Simulation summary

| formula | symmetry | functional | cell volume per atom [Å3/atom] |
|---|---|---|---|
| hafnium(IV) sulfide (HfS2) | I-42d | LDA | 25.4 |